Calculated properties

At the r2SCAN level, Co2TaAl (Fm-3m) shows a formation energy of -0.5 eV/atom.
According to r2SCAN, Lu3Pt4 (R-3) has a formation energy of -1.3 eV/atom.
At the r2SCAN+rVV10 level, BaZnSbF (P4/nmm) shows a formation energy of -2.0 eV/atom.
At the r2SCAN+rVV10 level, Ba6Bi3O2 (I4/mmm) shows a formation energy of -1.8 eV/atom.
At the r2SCAN level, NiPdGe (P4/nmm) shows a formation energy of -0.4 eV/atom.
At the r2SCAN level, LaPtGa3 (I4mm) shows a formation energy of -0.9 eV/atom.
According to HSE06+D3, AgCuZnSnTe4 (I-4) has a formation energy of -0.2 eV/atom.
At the r2SCAN+U level, BiCoTeO6 (P-31c) shows a formation energy of -1.3 eV/atom.